DFT results

At the HSE06 on r2SCAN geometries level, a Ga atom (bonded to 4 O and 1 H; to 4 O without the defect; 1.75 Å from the defect) at an O vacancy holding one H (charge +1; as H on metal; the missing O was bonded to 1 In and 2 Ga; nearest metals Ga at 1.8 Å, Ga at 2.0 Å, In at 2.5 Å, In at 3.2 Å and Zn at 3.2 Å) in amorphous InGaZnO4 (cooled at 270 K/ps) (remark: such values missed their lab check; a learned potential made the glass; includes a lasting rearrangement of the glass) shows a ⁷¹Ga NMR quadrupolar coupling parameter C_Q of -33.5 MHz.